Calculated properties

Q: What does ωB97X-D3(BJ) give for gaseous MoF2Cl3 (name: trichlorodifluoromolybdenum)?
A: The largest Cl–Mo–F bond angle is 113 degrees and the fluorine–molybdenum–fluorine angle is 133 degrees.

Task: estimate the r²SCAN result for oxygen interstitial (O_i) in low-density amorphous InGaZnO4, density 5.53 g/cc (mean across sites) (remark: a learned potential made the glass; not checked against measurements, and a related check on crystals missed; the RPA puts such levels lower in energy).
Answer: transition level ε(0/2-) measured down from the CBM 0.93 eV